Calculated properties

## trigonal NiAgCu₂Al₆ (space group P3m1)
HSE06 results
remark: doubtful: it includes the strain energy of another functional's geometry
E_f: -0.25 eV per atom